Simulation summary

HSE06 predicts that Cd$_{2}$SiTe$_{4}$ (I-4, #82) has a theoretical VBM–CBM gap of 1.85 eV. HSE06 predicts that In2Se3 (I41/amd) has a theoretical VBM–CBM gap of 1.06 eV. In the lab, In2Se3 (phase not stated) shows a band gap of 1.3 eV (indirect, bulk). HSE06 predicts that GeS$_{6}$Zn$_{4}$ (Cc, #9) has a theoretical VBM–CBM gap of 2.54 eV. PBEsol predicts that Cu$_{2}$YZr (Amm2, #38) has a theoretical VBM–CBM gap of 0.00 eV. r2SCAN+rVV10 gives Ba$_{39}$Bi$_{16}$O$_{16}$Tc (I4/mmm, #139) a theoretical VBM–CBM gap of 0.44 eV. an optimally tuned hybrid with spin-orbit coupling gives GeRhS$_{3}$SeTl (R-3, #148) a theoretical VBM–CBM gap of 1.74 eV. HSE06 gives Ca$_{3}$S$_{6}$Y$_{2}$ (C2/m, #12) a theoretical VBM–CBM gap of 3.05 eV. HSE06 gives BaLaScO4 (Pnma) a theoretical VBM–CBM gap of 4.77 eV.